{"compound": "O-deficient, Eu-doped monoclinic HfO2 (P21/c), 12.5% of cation sites holding Eu and 3.12% of O sites empty for charge neutrality", "system": "cell and ions relaxed to zero stress, single Hf28Eu4O62 SQS cell", "method": "r2SCAN+rVV10", "Q_Bader(Eu), mean [e]": 2.21}